DFT results

cubic WN [Pm-3m, cubic], helium interstitial (He_{i}), under 1 bar of He, if no compound forms; r2SCAN+rVV10 on rescaled r2SCAN geometries (remark: not checked against measurements); common logarithm of the equilibrium He-to-host atom ratio in solid solution at 100 °C: -27.7; common logarithm of the equilibrium He-to-host atom ratio in solid solution at 400 °C: -18.6; common logarithm of the equilibrium He-to-host atom ratio in solid solution at 800 °C: -14.4